First-principles data

compound & space group & theory & calculated minimum direct band gap [eV] \\
\hline
tetragonal TiSiC$_2$ & #115 & DFT-PBEsol & 0.360 \\